When ZrTiBr8 (P2) is calculated with r²SCAN+D3(BJ)-ATM, the lowest zone-center optical phonon frequency (negative if imaginary) is 31.09 cm^-1, the direction-averaged optical dielectric constant is 4.111 and the n_avg (long-wavelength limit, mean over directions) is 2.027.
When Na2AcYS4 (sodium actinium yttrium sulfide) (P2/m, monoclinic) (at a pressure of 3 GPa) is calculated with HSE06, the lowest zone-center optical phonon frequency (negative if imaginary) is 61.41 cm^-1.
We ran r2SCAN on ordered Zn2Si0.5Ge0.5O4 (F-43m, cubic) and found that its lowest zone-center optical phonon frequency (negative if imaginary) is 98.34 cm^-1, its directionally averaged lattice thermal conductivity κL at 300 K is 8.537 W m-1 K-1 and its mean κ_lat of the monoisotopic crystal at T = 300 K is 8.693 W m-1 K-1.
We ran SevenNet-0 (machine-learned potential) on LaAu2InO4 (lanthanum gold indium oxide) (P-3m1, trigonal) and found that its lowest zone-center optical phonon frequency (negative if imaginary) is 21.81 cm^-1.